- lanthanum thorium arsenide (LaTh2As3) in Immm, (1 0 5) surface plane: r²SCAN+rVV10 surface formation energy 1.19 J m-2
- CaF2-type cobalt disilicide, (1 1 0) surface plane, NM calculation: r²SCAN+rVV10 surface formation energy 2.22 J m-2
- barium lutetium oxide (BaLu2O4) in Pnma, (1 0 0) surface plane: r²SCAN surface formation energy 0.99 J m-2
- molybdenum iron carbide (Mo3Fe3C) in Fd-3m, (1 1 0) surface plane: r²SCAN surface formation energy 2.80 J m-2
- calcium orthovanadate in C2/m, (3 1 -1) surface plane: r²SCAN surface formation energy 0.74 J m-2
- Sc2GeO5 in C2/c, (0 0 1) surface plane: r²SCAN surface formation energy 1.13 J m-2
- Th2SnN2 in I4/mmm, (001) surface: r²SCAN surface formation energy 0.89 J m-2
- LiSi2N3 in Cmc21, (010) surface: r²SCAN+rVV10 surface formation energy 2.32 J m-2